First-principles data

[DFT-r2SCAN] HfRuPtAl (I-4m2, #119): Fermi-level DOS projected onto Hf 5d orbitals (per eV per Hf atom) = 0.21, Fermi-level DOS projected onto Ru 4d orbitals (per eV per Ru atom) = 0.25, Fermi-level DOS projected onto Pt 5d orbitals (per eV per Pt atom) = 0.11, Fermi-level DOS projected onto Al 3p orbitals (per eV per Al atom) = 0.14
[DFT-r2SCAN] YBi7Ti6O24 (P1, #1): elastic stiffness constant C11 = 221 GPa, elastic stiffness constant C12 = 35.1 GPa, elastic stiffness constant C13 = 72.0 GPa, elastic stiffness constant C22 = 179 GPa, elastic stiffness constant C23 = 50.9 GPa, elastic stiffness constant C33 = 114 GPa
[DFT-r2SCAN] TiIrCuSn (F-43m, #216): average volume per atom = 15.5 Å³ per atom
[r2SCAN+rVV10] AuBi (P6_3/mmc, #194): NN Au–Au separation = 2.78 Å, distance between the nearest gold and bismuth atoms = 2.99 Å